Calculated properties

wurtzite AlN in #186, Hf$_{\mathrm{Al}}$–Mg$_{\mathrm{Al}}$ center, charge -1, spin 1/2, about Cs symmetry, nucleus: Al with 4 N at 1.87 to 1.91 Å, 3.25 Å from the atom with the most spin
functional: hybrid DFT (HSE06)
²⁷Al C$_{Q}$: 3.30 MHz
asymmetry of the EFG tensor: 0.24
Voronoi spin population of the atom: 0.011 electrons
integrated s spin density inside the atomic PAW sphere: 0.004 electrons
net p-electron spin within the atom's projector augmented-wave sphere: 0.004 electrons
d-projected spin magnetization within the atom's PAW sphere: 0.001 electrons